DFT results

DFT-PBEsol run on RuNbO4 in Cmmm, (100) surface, 13.0 Å film finished: density of states within about 0.2 eV of the Fermi level = 0.709 states/eV per atom
MACE-MPA-0 (machine-learned potential) run on Al3InSb4 in P-43m, As substituting for Sb, 1 in 16 finished: substitution energy = -0.34 eV
DFT-PBE run on TiZrHf2O8 in Pm, No. 6, neutral v(O) (site 6 of 8), 24-atom cell finished: mean outward shift of the defect site's first shell of neighbours = -0.114 Å, largest shift of a host atom = 0.182 Å
PBE+D3(BJ) run on GaInSeTe in R3m, No. 160 finished: volume = 29.6 Å³ per atom